Calculated properties

Calculations on a surface Al atom (bonded to 5 O, and to N of the adsorbate; 1.8 Å below the adsorbate-free surface's top heavy atom) beside intact adsorbed SiH(NMe2)3 on amorphous Al2O3 surface with OH at an areal density of 7.2 nm⁻² (adsorbed at an areal density of 0.90/nm²) with PBEsol ΔSCF on r2SCAN+rVV10 geometries (remark: its lab check passed, but had no case like this; one small patch, and a learned potential made the glass; the surface is metastable, as it has a lower form; its calibration, in a metal, may not carry over) yield a core-level Al 2p3/2 binding energy (from the vacuum level of the adsorbate-free surface, calibrated to one measured line) of 79.53 eV.